r²SCAN+U ΔSCF, scaled to measurement run on barium scandium oxide Ba5Sc6O14 [Cmc21] finished: estimated E_abs (Ce³⁺, lowest 4f→5d) = 3.38 eV
r²SCAN run on yttrium aluminum germanide Y2AlGe [Amm2], (111) facet finished: specific surface energy = 1.16 J m-2
r²SCAN run on radium manganese arsenide RaMn2As2 [I4/mmm] finished: total magnetic moment per atom = 0.00 μB per atom
r²SCAN run on barium cadmium phosphide BaCd2P2 [P-3m1] finished: total magnetic moment per atom = 0.00 μB per atom